First-principles data

interstitial O near the interface of SiO2 on the polar faces of 4H-SiC, 0.3 Å into the 4H-SiC from interface 1, the Si face, (0001), of 4H-SiC against SiO2, bonded to 1 C + 1 Si at charge 0, bonded to 2 Si at charge -2 by TASK (remark: one site in one model; a metastable level in HSE06; its rebonding leaves an atom further out short of a bond; the defect moves or rebonds away from this site; its depth differs with its charge; the same calculation in HSE06 missed its lab check) → (-1/-2) charge transition level above the VBM of 4H-SiC 0.98 eV